First-principles data

When SiH$_{3}$Cl* → SiH$_{2}$Cl* + H* on Ni/Si-terminated NiSi(111) with 1.3 iPr-amd per nm² (1.54 nm² cell, iPr-amd: N,N'-diisopropylacetamidinate) is calculated with r2SCAN+rVV10//rev-vdW-DF2 (remark: not checked against measurements; an adsorbed state may be short-lived), the reaction energy (each species adsorbed separately) is -1.28 eV.
We ran r2SCAN with HSE06 band edges on Ti on Al's site in Ga7AlAs8 in F-43m (an ordered alloy, in the growth that favours it most, with chemical potentials relative to the elements of -2.13 eV for Ti and -1.25 eV for Al) (remark: not checked against measurements) and found that its formation energy with Fermi level at valence band top (charge +1) is 1.09 eV, its formation energy with Fermi level at valence band top (charge 0) is 1.71 eV, its formation energy with Fermi level at valence band top (charge -1) is 2.96 eV and its formation energy with Fermi level in mid gap is 1.71 eV.
When randomly placed Mg atoms on Al sites in Al in Fm-3m (12.0 per 100 lattice sites) is calculated with PBEsol, the density is 2.63 g/cm³ and the volume change from the perfect crystal with as many sites (uncertain by 0.5 points or more) is 3.9 %.
When a Si atom (in C8H21N2Si; bonded to H and 2 N, and to O and Cu of the surface) of reacted SiH2(NEt2)2 (split into C8H21N2Si (on Cu and O) and H (on Cu)) on bare Cu2O(111) (coverage 0.81 per nm²) is calculated with HSE06 ΔSCF on r2SCAN+rVV10 geometries (remark: not checked against measurements; another termination may be more stable; the surface is metastable, as it has a lower form; includes a rearrangement of the slab; other products may be lower), the core-level Si 2p3/2 binding-energy shift (relative to Si bonded to 2 H and 2 N in gaseous SiH2(NEt2)2) is 0.83 eV.
When an N atom (bonded to 3 Si at 1.72 to 1.91 Å; 1.9 Å from the defect's centre; 5.0 Å into the amorphous Si3N4 from the other interface) at a Si dangling bond (backed by three N) (charge -1; 6.9 Å into the amorphous Si3N4 from the interface) in a stack of SiO2 on Si3N4 is calculated with r2SCAN ΔSCF on HSE06 geometries (remark: atoms' shifts narrowly missed their lab check; one small model of the interface), the core-level N 1s binding-energy shift (relative to the same atom without the defect) is -1.42 eV.
We ran LAK with a full core hole on r2SCAN geometries on an O atom (neighbours Zn at 2.02 Å (which has 5 O), Zn at 2.06 Å (4 O), In at 2.38 Å (6 O), In at 2.41 Å (6 O), In at 2.42 Å (6 O)) in a-In-Zn-O (cation ratio In:Zn = 1:2) (defect-free quenched configuration #4, spectral broadening 1 eV, measured ZnO peak used as the energy calibration standard) (remark: not checked against measurements; a learned potential made the glass) and found that its peak cross-section of the O K-edge absorption (1st of 2 peaks) is 1.18 Mb and its peak cross-section of the O K-edge absorption (2nd of 2 peaks) is 0.72 Mb.
When the band of the rock of CH3 bonded to N (mixed with the antisymmetric deformation of CH3 bonded to N; the higher in wavenumber of 2 such; 3 modes per cell) at the reacting site after the step Al-O-H* + Hf(NMe2)4 → Al-O-Hf(NMe2)3* + HNMe2 (earlier: AlMe3 monomer binds at O-H and loses Me as CH4, then H2O replaces the grafted group's Me with OH, releasing CH4 (twice)) on (101) surface of α-cristobalite SiO$_{2}$ with 4.9 Q³ silanols/nm² (simulation cell of 1.6 nm²) is calculated with r2SCAN+rVV10 (remark: such values missed their lab check in r2SCAN+rVV10; the product may have lower forms), the harmonic wavenumber (intensity-weighted mean) is 1280 cm-1.
We ran HSE06 on r2SCAN+rVV10 geometries on perovskite SrTiO3 with 6 Ca for Sr and 6 Hf for Ti in 8 formula units (one quasi-random cell, stress-free, space group P1) (remark: not checked against measurements) and found that its calculated band gap is 4.83 eV.